| Compound | System | Method | Daylight transmission [%] | T_sol [%] | Selectivity |
|---|---|---|---|---|---|
| cubic perovskite SrNbO3 | thickness: 50 | FDTD | 83.5 | 54.1 | 1.54 |